Computed values

formula, symmetry, case, functional, remark, result
cubic ThNiSn intermetallic, F-43m, -, r2SCAN meta-GGA, -, total magnetic moment per atom 0.00 Bohr magnetons per atom
monoclinic calcium lead copper fluoride (Ca8PbCu7F32), P2, -, r2SCAN+U, the magnetic order is undecided, total magnetic moment per atom 0.10 Bohr magnetons per atom
orthorhombic niobium gallium germanide (NbGaGe), Cmcm, (131) surface, r2SCAN meta-GGA, -, H2 adsorption energy ΔE_ads in the molecular state from r2SCAN -0.61 eV
cubic thorium nickel antimonide (Th3Ni3Sb4), I-43d, -, r2SCAN meta-GGA, -, enthalpy of formation -1.00 eV/atom
rhombohedral NiGaS2Cl, R3m, -, r2SCAN+rVV10, the magnetic order is undecided, maximum on-site magnetic moment 1.50 μB; net magnetization 0.00 T; ferromagnetic stabilization energy relative to the lowest competing magnetic order 0.0 meV per magnetic atom
orthorhombic Ti2TaB4Bi, Pmmn, -, r2SCAN+rVV10, -, enthalpy of formation -0.81 eV/atom
tetragonal barium silver copper telluride (BaAgCuTe2), P4/nmm, -, HSE06+D3, -, computed minimum direct band gap 0.93 eV; computed E_gap with SO coupling 0.74 eV; density 7.27 g cm⁻³; energy above the lowest-energy combination of other phases 29 meV atom⁻¹
BeGeAs2, I-42d, elements: metals, r2SCAN meta-GGA, -, lowest antisite pair formation energy 0.84 eV
monoclinic neodymium yttrium tantalum nitride (Nd2YTaN4), C2/c, -, r2SCAN meta-GGA, -, density 8.94 g cm⁻³; total DOS at the Fermi energy 0.235 per eV per atom
hexagonal AuIn intermetallic, P6_3/mmc, -, r2SCAN meta-GGA, -, density 11.59 g cm⁻³; energy above the lowest-energy combination of other phases -20 meV atom⁻¹; E_coh 3.19 eV/atom; total DOS at the Fermi energy 0.41 per eV per atom
orthorhombic tantalum tungsten carbide (TaW4C5), Amm2, -, r2SCAN meta-GGA, -, density 15.28 g cm⁻³; energy above the lowest-energy combination of other phases 95 meV atom⁻¹; E_coh 7.97 eV/atom; total DOS at the Fermi energy 0.29 per eV per atom
trigonal magnesium hafnium boride (MgHf2B3), P-3m1, -, r2SCAN meta-GGA, -, incompressibility 142 GPa